{"formula": "Y2SnTe4", "sg": "Cm", "case": "pressurized to 1 GPa", "xc": "revM06", "theoretical band gap [eV]": 2.3}